Computed values

Compound; Case; Theory; Remark; Result
α-cristobalite SiO2(101) with 4.9 single silanols per nm²; "Si atom (in a molecule with no bond to the surface; bonded to 3 O and C) of intact adsorbed SiMe(OMe)3, coverage 0.61 per nm²"; r2SCAN ΔSCF on r2SCAN+rVV10 geometries; not checked against measurements; "core-level Si 2p3/2 binding-energy shift (relative to Si bonded to 3 O and C in gaseous SiMe(OMe)3) 0.94 eV; initial-state part of the Si 2p3/2 shift (relative to Si bonded to 3 O and C in gaseous SiMe(OMe)3) 1.58 eV; final-state (screening) part of the Si 2p3/2 shift (relative to Si bonded to 3 O and C in gaseous SiMe(OMe)3) -0.64 eV"
Ge(100)-(2×1), with one OH and one H on each dimer, and every OH on the same side of the row; "Si atom (in SiH2; bonded to 2 H, and to O and Ge of the surface) of reacted Si2H6 (split into H3OSi (with OH from the slab, on Ge) and H4Si (with no bond to the surface)), coverage 0.78 per nm²"; HSE06 ΔSCF on r2SCAN+rVV10 geometries; "not checked against measurements; other products may be lower"; ΔE_B(Si 2p3/2) relative to Si coordinated by 3 H and one Si in Si2H6 gas -0.93 eV
α-Al2O3 with a hydroxylated (0001) facet carrying terminal OH at 5.1 nm⁻² and bridged OH at 5.1 nm⁻²; "Si atom (in C4H13N2Si; bonded to H and 2 N, and to O of the surface) of the adsorbed product of the step O-H* + SiH(NMe2)3 → O-SiH(NMe2)2* + HNMe2, surface coverage 0.73 nm⁻²"; HSE06 ΔSCF on r2SCAN+rVV10 geometries; "not checked against measurements; the product may have lower forms"; Si 2p3/2 core-level shift relative to Si bonded to H and 3 N in gas-phase SiH(NMe2)3 0.42 eV
H:Si0.5Ge0.5(100)-(2×1) with both atoms of every dimer singly H-terminated; "Si atom (in Cl5Si2; bonded to 2 Cl and Si, and to Si of the surface) of the adsorbed product of the step Si-H* + Si2Cl6 → Si-Si(SiCl3)Cl2* + HCl (SiCl3 = trichlorosilyl), surface coverage 0.82 nm⁻²"; PBEsol ΔSCF on r2SCAN+rVV10 geometries; "not checked against measurements; one random arrangement of the alloy; the product may have lower forms"; ΔE_B(Si 2p3/2) relative to Si coordinated by 3 Cl and one Si in Si2Cl6 gas -2.89 eV